Calculated properties

At the r2SCAN level, Na2SrAg2As2 (R-3m) shows a formation energy from the elements of -0.63 eV/atom.
At the r2SCAN+U level, RaCr(AsO4)2 (C2/m) shows a formation energy from the elements of -1.99 eV/atom.